First-principles data

compound	symmetry	case	method	remark	result
(0001)-oriented hexagonal Li3Sb surface	-	8.3 Å slab	PBE	-	specific surface energy 0.4 J/m²
In3Sb2As	P21	neutral Sb-on-As antisite, 24-atom cell, from the pure elements	r2SCAN+SOC	doubtful: it includes the strain energy of another functional's geometry	formation enthalpy 0.2 eV
TiNbSr2O6	No. 123	-	r2SCAN	-	unit-cell parameter a 5.620 Å; cell parameter along the c axis 3.989 Å
Mg4LaSi3	No. 123	-	PBE+D3(BJ)	-	DOS near E_F (about ±0.4 eV) 0.287 states/eV per atom